Crystal; Case; Method; Remark; Result
N on O's site in amorphous InGaZnO4 of low density (5.24 g/cm³); at an O site originally bonded to Ga at 1.81 Å, Ga at 1.86 Å, Zn at 2.00 Å; HSE06; "a learned potential made the glass; not checked against measurements, and a related check on crystals missed; a single hole may be bound too weakly; one site in one model; includes a lasting rearrangement of the glass"; "(+1/0) charge transition level below the CBM 1.54 eV; (+1/0) charge transition level above the VBM 1.05 eV"
amorphous SiO2 with 4.1 OH per nm²; "reaction [C5H7O2]* + MoO2Cl2 → Cl* + [C5H7O2]MoO2Cl* at a full inhibitor layer of acetylacetone (enol) (bound by Hacac → C5H7O2* + H*; 0.7 per nm²), 1.45 nm² cell"; ωB97M-V//r2SCAN+rVV10; "not checked against measurements; one patch of a glass that a learned potential made; the slab has a lower form"; "saddle-point energy relative to the isolated reactants 0.49 eV; activation energy from the adsorbed state 1.43 eV; adsorbed-product state energy with respect to the isolated reactants 0.47 eV"